Within r2SCAN-L, C15 Mo$_2$Zr is found to have a net magnetic moment μ of 0.00 μ_B/atom. orthorhombic IrV was studied in PBE+D3, where its net magnetic moment μ equals 0.00 μ_B/atom.